Simulation summary

Sr6ZnAl [Cmmm] by BEEF-vdW => density of states within about 0.2 eV of the Fermi level 0.877 states/eV per atom
orthorhombic RuMnSc$_4$ [Pmmn] by DFT (PBEsol) => volume 18.6 Å³/atom
rhombohedral Sc$_3$LuO$_6$ [R$\bar{3}$] by MACE-MPA-0 (machine-learned potential) => elastic constant C44 57.10 GPa, Poisson's ratio (Hill average) 0.264, longitudinal speed of sound in a polycrystal 6.839 km/s, transverse speed of sound in a polycrystal 3.872 km/s, elastic Debye temperature 542.9 K
orthorhombic GaFe$_3$N [Cmcm], +1.5% biaxial strain in the (001) plane, other dimensions held by HSE06 hybrid DFT => density of states within about 0.2 eV of the Fermi level 0.219 states/eV per atom, spin polarisation near the Fermi level -14.22 %, largest spin moment on one atom 3.274 μB
tetragonal Al$_3$CuRu [I4mm], +6.75% shear strain between [110] and [001] by WC (remark: doubtful) => shear stress 7.114 GPa
trigonal ZrTaCSn [P3m1], P3m1 order with 17% unlike pairs by r2SCAN meta-GGA => formation energy -0.65 eV/atom
rhombohedral WTa$_2$HfC$_3$ [R3m] by PET-OMat-S (machine-learned potential) => shear modulus (Hill average) 142.9 GPa, Young's modulus (Hill average) 362.6 GPa, elastic constant C11 484.1 GPa, elastic constant C12 145.9 GPa, elastic constant C13 152.2 GPa, elastic constant C33 484.5 GPa
Yb4Bi2O [I4/mmm] by MACE-MPA-0 (machine-learned potential) => elastic constant C44 33.92 GPa, Poisson's ratio (Hill average) 0.230, longitudinal speed of sound in a polycrystal 3.420 km/s, transverse speed of sound in a polycrystal 2.026 km/s, elastic Debye temperature 223.7 K
monoclinic ZnCu$_2$GeTe$_3$Se [Cm], P1 order with 50% unlike pairs by r2SCAN meta-GGA => energy relative to the Cm order with 50% unlike pairs 0.130 meV/atom
orthorhombic ZnAg$_2$GeS$_2$Se$_2$ [Fmm2] by SevenNet-0 (machine-learned potential) => shear modulus (Hill average) 13.19 GPa, Young's modulus (Hill average) 36.28 GPa, Poisson's ratio (Hill average) 0.376, longitudinal speed of sound in a polycrystal 3.642 km/s, transverse speed of sound in a polycrystal 1.625 km/s, elastic Debye temperature 189.4 K
monoclinic Te$_2$O$_2$SeS [Pm], -2% biaxial strain in the (001) plane by DFT-LDA (remark: doubtful) => electron effective mass 0.27 m_e
hexagonal GaTa$_2$Ge [P6$_3$/mmc] by optB88-vdW => volume 18.3 Å³/atom
tetragonal Al$_2$CoPt$_2$FeMn$_2$ [P$\bar{4}$m2] by vdW-DF-cx (remark: doubtful: it includes the strain energy of another functional's geometry) => formation energy -0.44 eV/atom
Ir3RuTe8 [R-3] by revTPSS => density of states within about 0.4 eV of the Fermi level 0.622 states/eV per atom
tetragonal Be$_3$Cd$_2$Te$_5$ [I$\bar{4}$m2] by DFT-LDA => calculated band gap 1.55 eV
triclinic C$_6$F$_8$O$_4$ [P$\bar{1}$], at 6 GPa by TPSSh => calculated band gap 3.92 eV